Calculated properties

Ag2SrZn (Pnma) was studied in r2SCAN meta-GGA, where its mean atomic volume equals 22.4 Å^3/atom.